Calculated properties

| crystal | case | functional | remark | vacuum-level difference ΔE_vac between the two sides (absolute value) [eV] |
|---|---|---|---|---|
| a free-standing (111) film of 5 cation layers cut from monoclinic (P21/c) HfO2 | with 1 HCl taken up on each face per 49 Å² cell | LDA on r²SCAN+rVV10 geometries | not checked against measurements; sensitive to the arrangement of H | 0.00 |
| slab model of the tetragonal ZrO2 (110) surface (P42/nmc, free-standing, 6 cation layers) | hkl in the 3.6 × 3.6 × 5.2 Å cell setting, NH-for-O substitution at 1 per 26 Å² on each face | r²SCAN on r²SCAN+rVV10 geometries | not checked against measurements; it may have no barrier to the lower form; sensitive to the arrangement of H; only metastable | 0.01 |
| slab model of the orthorhombic Pca21 Hf0.5Zr0.5O2 (110) surface (free-standing, 8 cation layers) | [001] polar axis, Hf and Zr on alternating atomic planes, HF adsorbed on both surfaces at 3 per 37 Å² each | PBEsol on r²SCAN+rVV10 geometries | not checked against measurements; sensitive to the arrangement of H | 0.01 |